Simulation summary

Task: estimate the HSE06 ΔSCF on r2SCAN+rVV10 geometries result for a C atom (in C12H33HfN4; bonded to 2 H, N and C; C-N 1.48 Å, C-C 1.52 Å) of reacted Hf(NEtMe)4 (turned into C12H33HfN4 (with H from the slab, on O)) on OH-terminated amorphous SiO₂ (4.1 OH nm⁻²) (coverage 0.69 per nm²) (remark: not checked against measurements; one small patch, and a learned potential made the glass; the surface is metastable, as it has a lower form; other products may be lower).
Answer: core-level C 1s binding-energy shift (relative to C bonded to 2 H, N and C in gaseous Hf(NEtMe)4) 0.04 eV